Simulation summary

Crystal & Symmetry & Case & Method & Energy relative to the unstrained cell [meV/atom] & Mean in-plane stress, positive in tension [GPa] \\
\hline
trigonal ZnO & P3m1, #156 & (0001)-plane biaxial strain: +1.2% & PET-OMAD-S (machine-learned potential) & 2.354 & 2.658 \\